Simulation summary

Formula, Space group, Case, Method, Vacancy-mediated F migration barrier (MLIP) [eV], MLIP migration energy for three-dimensional vacancy-mediated F diffusion [eV]
Hg4SF6, Fd-3m, "ion: F, by: vacancy", the learned potential PET-MAD (on structures that it relaxed and DFT didn't), 0.25, 0.31
lanthanum oxyfluoride, Fddd, "ion: F, by: vacancy", the learned potential PET-MAD (on structures that it relaxed and DFT didn't), 0.43, 0.43